Computed values

We ran HSE on host Zn-O bond close to the interface of an amorphous HfO₂ film on amorphous InGaZnO₄ (0.4 Å into the amorphous HfO2 from interface 1, total charge 0, reaction: among the atoms of Zn-O + HF, a step that breaks Ga-O, Ga-O, Zn-O, Zn-O, O-H, Hf-O and Hf-O and forms Zn-O, O-H and Hf-O) (remark: one path at one site in one model; a more direct path may be much lower; more than one step, with one saddle converged; not checked against measurements) and found that its energy of the transition state relative to the neutral site alone and HF in the gas is 0.88 eV.

When the reaction BuSH → SBu* + H* (by S-H scission, opening one of the surface's Si-N bonds; BuSH = butanethiol) on β-Si3N4(0001) with 6.0 OH and 6.0 NH per nm² (1.50 nm² cell, gas at 10 Pa) is calculated with transition-state theory on HSE06-D3(BJ)//r²SCAN+rVV10 (remark: r2SCAN+rVV10 missed its lab check on sticking probabilities; a higher saddle may lie on the way; a lower path may exist; the slab has a lower form; with estimated vibrations), the log10 of the rate constant of the reaction from the adsorbed state in s⁻¹ (250 °C) is -12.2.

We ran r²SCAN+rVV10 with HSE06 band edges on Hf_Sn in alpha-tin monoxide (using elemental reference phases for the atomic chemical potentials) (remark: an unsure finite-size correction; not checked against measurements) and found that its formation energy with Fermi level in mid gap is -2.48 eV and its most stable charge with Fermi level in mid gap is 1 e.

We ran r²SCAN on Sc on Ru's site at the I1 stacking fault on (0001) in Ru (P63/mmc) and found that its Bader charge of Sc (on the site nearest the fault plane) is 1.51 e, its distance from Sc to its nearest atom (on the site nearest the fault plane) is 2.722 Å, its Bader charge of Sc (far from the fault) is 1.49 e, its distance from Sc to its nearest atom (far from the fault) is 2.698 Å and its relaxation volume (far from the fault) is 4.9 Å³.

When AlH₃(a) → AlH₂(a) + H(a) on NiAl(110)-Al/Ni is calculated with rev-vdW-DF2 (remark: this method missed its lab check), the activation barrier from the adsorbed reactant is 0.03 eV and the energy of the transition state relative to the gas-phase reactant is -2.09 eV.

We ran HSE on HfO₂ (polar orthorhombic, Pca2_1) co-doped with Gd on 3.12% and Sc on 3.12% of cation sites, with charge-compensating vacancies on 1.56% of the O sublattice (mechanically free, single Hf₃₀GdScO₆₃ SQS, monodomain, long axis as 1, polarization as 3, sign of P taken from the fluorite reference) (remark: not checked against measurements) and found that its piezoelectric constant e33 is -1.18 C/m², its piezoelectric constant e31 is -1.66 C/m², its piezoelectric constant e32 is -1.26 C/m², its piezoelectric constant e15 is -0.27 C/m² and its piezoelectric constant e24 is 0.54 C/m².

We ran optB88-vdW//rev-vdW-DF2 on (CH₃)₂NNH₂(a) → N(CH₃)₂(a) + NH₂(a), TiN(100), N/Ti termination (remark: not checked against measurements) and found that its reaction energy (each species adsorbed separately) is -1.46 eV.

We ran ωB97M-V without VV10//ωB97X-D3(BJ) on gaseous RhHCl2 (name: dichlorohydridorhodium) (remark: not checked against measurements; a ground state's spin is unsure) and found that its mean static electronic polarizability is 10.5 Å³.

We ran detailed balance with unit sticking on r²SCAN+rVV10//rev-vdW-DF2 on O₃ on Ni(111) (remark: the same calculation in rev-vdW-DF2 missed its lab check on binding energies; a stray imaginary mode, so a lower structure may lie near; some starts fell apart, so it may be short-lived) and found that its log10 of the desorption rate constant in s⁻¹ (200 °C) is -22.0, its log10 of the desorption rate constant in s⁻¹ (300 °C) is -15.4 and its log10 of the desorption rate constant in s⁻¹ (400 °C) is -10.7.

We ran r²SCAN+rVV10 on a Pca2_1 ZrO₂(111) ferroelectric capacitor with V-terminated VN(111) electrodes under short-circuit boundary conditions (6 cation planes thick, rock-salt VN strained to fit the film, abrupt single-domain model, polarization counted from cubic fluorite, at the interface that the polarization points away from) (remark: not checked against measurements; the electrode is strained by up to 6.5%; an electrode reconstructed; the film became distorted at an interface) and found that its distance from the film's outermost cations to the electrode's first plane is 2.62 Å, its buckling of the electrode's first plane is 0.38 Å, its Bader charge of the nearer half of the electrode is 4.49 e/nm², its mean Bader charge of the film's outermost O is -1.36 e and its greatest height of the film's O beyond its outermost cations is 1.29 Å.

When an O atom (bonded to 1 Ga and 3 Zn; 2.88 Å from the defect) at interstitial H (charge -1; as H on metal; nearest metals Zn at 1.6 Å, Zn at 1.8 Å, Zn at 2.6 Å, Ga at 2.9 Å and Zn at 3.2 Å) in amorphous Ga-Zn-O with Ga:Zn = 1:5 is calculated with LAK on r²SCAN geometries (remark: such values missed their lab check; a learned potential made the glass; usually not the lowest form at this charge), the quadrupole coupling C_Q of ¹⁷O is -2.33 MHz.

We ran HISS + one-dimensional multiphonon theory with HSE06 coupling on C_O in baddeleyite-type hafnium oxide (3-fold Hf-coordinated O site, mean distance 2.08 Å, total magnetic moment 1 μB for q = +1 and 0 μB for q = 0, metastable configuration for q = 0) (remark: it has rearranged away from the named sites; one charge is never the lowest (negative U); the carrier changes its orbital on the way; other routes probably dominate; depends on where the coupling is taken; such values missed their lab check badly, and real capture can be far faster) and found that its direct multiphonon capture cross-section at 300 K (electron capture at charge +1) is 1.1e-18 cm².

We ran optB88-vdW//PBE0-D3(BJ) on the gas-phase reaction AlH(CH3)Cl → AlCl + CH4 (remark: the same calculation in ωB97M-V missed its lab check on main-group barriers) and found that its activation enthalpy at 298 K (one step) is 300.5 kJ/mol.

When gaseous CH2NCCH (10 Pa diluted in 100 Pa N₂) is calculated with unimolecular rate theory on ωB97M(2)//PBE0-D3(BJ) (remark: the same calculation in ωB97M-V missed its lab check on main-group rates; faster routes may be missing), the log10 of an upper bound on the total one-step unimolecular decomposition rate in s⁻¹ (100 °C) is -41.6, the log10 of an upper bound on the total one-step unimolecular decomposition rate in s⁻¹ (200 °C) is -29.3, the log10 of an upper bound on the total one-step unimolecular decomposition rate in s⁻¹ (300 °C) is -21.2 and the log10 of an upper bound on the total one-step unimolecular decomposition rate in s⁻¹ (400 °C) is -15.6.

We ran HSE06 on r²SCAN+rVV10 geometries on Hf₀.₅Zr₀.₅O₂:Ca (3.12 cat%) in the monoclinic P21/c phase with compensating V_O on 1.56% of sites (coherent with the (001) plane of the polar phase at -2% biaxial strain, in its own most stable orientation, one SQS supercell (Zr₁₆Hf₁₅CaO₆₃)) (remark: not checked against measurements) and found that its calculated band gap (counting any defect levels) is 5.3 eV.

We ran ωB97M-V//ωB97X-D3(BJ) on the gas-phase dissociation RuO2Br2⁺ → RuOBr2 + O⁺ (remark: not checked against measurements; a ground state's spin is unsure) and found that its dissociation energy at 0 K is 7.18 eV.

When a surface Zr atom (bonded to 6 O, and to Xe of the adsorbate; 1.2 Å below the adsorbate-free surface's top heavy atom) beside reacted XeF2 (split into Xe (on Zr) and 2 × F (on Zr)) on clean monoclinic ZrO₂(1̄11) slab (areal coverage of 0.75 per square nanometer) is calculated with HSE06 ΔSCF on r²SCAN+rVV10 geometries (remark: its lab check passed, but had no case like this; its calibration, in a metal, may not carry over; other products may be lower; less sure for a transition metal in a compound), the core-level Zr 3d5/2 binding energy (from the vacuum level of the adsorbate-free surface, calibrated to one measured line) is 186.89 eV.

We ran B2GP-PLYP-D3(BJ)//ωB97X-D3(BJ) on the gas-phase dissociative ionization e⁻ + MgCl(OEt) → Mg(OEt)⁺ + Cl + 2 e⁻ (remark: not checked against measurements) and found that its thermochemical threshold energy at 0 K is 12.03 eV.

We ran scalar-relativistic r²SCAN on an isolated neutral Cd–Ta atom pair (sign convention: + for a positive Ta end, state: lowest found) and found that its dipole moment (1.5 Å apart) is 2.81 D, its dipole moment (1.6 Å apart) is 2.46 D, its dipole moment (1.8 Å apart) is 1.73 D, its dipole moment (2 Å apart) is 1.04 D, its dipole moment (2.2 Å apart) is 0.49 D and its dipole moment (2.4 Å apart) is 1.05 D.

We ran LAK on N-for-O substitution in the W(110)/a-Al₂O₃/W(110) stack (excess O: 6.2 nm⁻²) (1.2 Å from the outermost atomic plane of the electrode at interface 1, coordinated by 1 Al and 3 W, 8.8×10¹³ cm⁻²) (remark: one site in one model; only its sign was checked against measurements) and found that its shift of the electron barrier (positive if the effective work function rises) is 0.10 eV.

We ran PBEsol on r²SCAN geometries on an additional Cu atom in carbon-doped oxide (SiCOH) with one methyl per Si atom (EF at midgap) (remark: not checked against measurements; the glass is a bond-switching model) and found that its most stable charge state is 1 e.

When surface decomposition of CH₃C* to CH₂C* + H* on the Al termination of Al₃Ta(110) is calculated with harmonic transition-state theory on r²SCAN+rVV10//rev-vdW-DF2 (remark: the same calculation in rev-vdW-DF2 missed its lab check on barriers), the log10 of the forward rate constant in s⁻¹ (200 °C) is 1.8, the log10 of the forward rate constant in s⁻¹ (300 °C) is 3.7, the log10 of the forward rate constant in s⁻¹ (400 °C) is 5.1 and the log10 of the backward rate constant in s⁻¹ (300 °C, per site at unit coverages) is 7.5.

We ran harmonic transition-state theory on RPBE//rev-vdW-DF2 on the reaction chain-C6* → 2 CCC* on Co/Si-terminated CoSi(100) (chain-C6: a chain of bare carbon atoms) (remark: the barrier may be far too high, as the path may not begin at the reactant's lowest pose) and found that its log10 of the forward rate constant in s⁻¹ (200 °C) is -9.0, its log10 of the forward rate constant in s⁻¹ (300 °C) is -5.3, its log10 of the forward rate constant in s⁻¹ (400 °C) is -2.7 and its log10 of the backward rate constant in s⁻¹ (300 °C, per site at unit coverages) is 3.0.

When an isolated neutral Ta–W atom pair (spin treatment: unrestricted, state: lowest found) is calculated with scalar-relativistic r²SCAN, the expectation value of S² (0.45 Å apart) is 1.77, the expectation value of S² (0.5 Å apart) is 1.76, the expectation value of S² (0.6 Å apart) is 0.75, the expectation value of S² (0.7 Å apart) is 0.75, the expectation value of S² (0.8 Å apart) is 0.76 and the expectation value of S² (0.9 Å apart) is 0.75.

We ran r²SCAN on interstitial Ti in C (Fd-3m) and found that its Bader charge of the Ti atom (defect charge +2) is 1.50 e, its Bader charge of the Ti atom (defect charge +1) is 1.44 e, its Bader charge of the Ti atom (defect charge 0) is 1.41 e, its Bader charge of the Ti atom (defect charge -1) is 1.39 e and its Bader charge of the Ti atom (defect charge -2) is 1.36 e.

We ran DD-r²SCAN on the V_N-Mg_Al associate in wurtzite aluminum nitride (ground-state structure at each charge state q) (remark: not checked against measurements) and found that its relaxation volume (charge +2, Fermi level at the valence band top) is 11.0 Å³, its relaxation volume (charge +2, Fermi level at the conduction band bottom) is 25.0 Å³, its slope of the formation energy with tensile biaxial strain in the (001) plane (charge +2, Fermi level at the valence band top) is -81 meV/%, its slope of the formation energy with tensile strain under uniaxial stress along [100] (charge +2, Fermi level at the valence band top, minimum over orientations) is -46 meV/% and its slope of the formation energy with tensile strain under uniaxial stress along [100] (charge +2, Fermi level at the valence band top, maximum over orientations) is -20 meV/%.

When the gas-phase dissociative electron attachment e⁻ + CClI2 → CClI⁻ + I is calculated with B2GP-PLYP-D3(BJ)//ωB97X-D3(BJ) (remark: not checked against measurements), the thermochemical threshold energy at 0 K is -0.10 eV.

When SbBr₂(NH₂) → SbBr₂ + NH₂ (gas phase) is calculated with PBE0-D3(BJ)//ωB97X-D3(BJ) (remark: not checked against measurements), the bond dissociation energy at 0 K is 2.70 eV.

We ran r²SCAN+rVV10 on rutile TiO₂ with 1 Ti replaced by Y and 1 O by F in a supercell of 16 formula units (space group Cm, lowest-energy configuration sampled, fully relaxed at zero pressure, a ≤ b in the parent rutile frame) (remark: not checked against measurements; the rutile cell can't hold a distortion that may lower it; functionals disagree on how polar it is; undoped rutile TiO2 comes out much too soft; includes local shifts around the defects) and found that its mean polar displacement of Ti along a is 0.020 Å, its mean polar displacement of Ti along b is 0.020 Å and its mean polar displacement of Ti along c is 0.005 Å.

When the reaction Ir(acac)3* + O* → Ir(acac)2* + CH3C(O)2CHC(CH3)O* on Ir(111) (acac: acetylacetonate) is calculated with RPBE//rev-vdW-DF2 (remark: the path may rise further; the barrier may be far too high, as the path may not begin at the reactant's lowest pose; only an estimate, as no saddle converged), the activation barrier from the separately adsorbed reactants is 1.76 eV.

When the etch step I2(g) → I (on its neighbour I) + I (on the site's own Ge), with the surface's Ge-I parted, which frees I2 (the first reaction of I2 near the Ge-Si back bond of (*Si)GeI3) on Si(111), with one H on each top Si atom (1.15 nm² cell) is calculated with transition-state theory on r²SCAN+rVV10 (remark: this method missed its lab check on barriers; another bond may react more easily), the log10 of the rate of crossing the barrier in s⁻¹ (from the gas at 1 Torr, per free site, 25 °C) is -6.6, the log10 of the rate of crossing the barrier in s⁻¹ (from the gas at 1 Torr, per free site, 250 °C) is -2.9, the log10 of the rate of crossing the barrier in s⁻¹ (from the gas at 1 Torr, per free site, 600 °C) is -0.7, the log10 of the rate constant of crossing the barrier in s⁻¹ (from the adsorbed state, 25 °C) is -5.0, the log10 of the rate constant of crossing the barrier in s⁻¹ (from the adsorbed state, 250 °C) is 2.6 and the log10 of the rate constant of crossing the barrier in s⁻¹ (from the adsorbed state, 600 °C) is 6.6.

When a C atom (in a molecule with no bond to the surface; bonded to 2 H, N and C) of intact adsorbed BuNH2 on α-cristobalite SiO₂ (101) with silanol number αOH = 4.9 nm⁻² (single silanols) (areal coverage of 0.61 per square nanometer) is calculated with r²SCAN ΔSCF on r²SCAN+rVV10 geometries (remark: its lab check passed, but had no case like this), the core-level C 1s binding energy (from the vacuum level of the adsorbate-free surface, calibrated to one measured line) is 291.32 eV.